Simulation summary

With DFT-PBEsol, we obtain for rock-salt TlCl [Fm-3m] (remark: without LO-TO splitting) a highest zone-center phonon of 77 cm⁻¹. As measured, TlCl (Pm-3m) has a zone-centre TO phonon of 63 cm⁻¹ (infrared reflectivity oscillator fit).